Simulation summary

Formula & Symmetry & System & Method & Computed energy gap [eV] \\
\hline
Ca2HfTiO6 & I4/m & - & PBE0 & 5.35 \\
Ag$_5$Al$_2$ & I4/mmm, No. 139 & pressurized to 7.5 GPa & r2SCAN meta-GGA & 0.00 \\
AsPtS & P2$_1$3, No. 198 & - & HSE06 hybrid DFT & 0.00 \\
Al$_2$NZr & Cmmm, No. 65 & - & MS-B86bl & 0.00 \\
K4CuAgSbBi & Cm & +1.5% uniaxial strain along [001], other dimensions held & DFT (PBEsol) & 0.97 \\
CPb$_3$Si$_6$ & Imm2, No. 44 & - & TASK & 0.00 \\
In₂AsBi & I4̄2d & - & HSE06 hybrid DFT & 0.00 \\
TaNb2Si3Ge3 & C2 & - & HSE06 hybrid DFT & 0.00 \\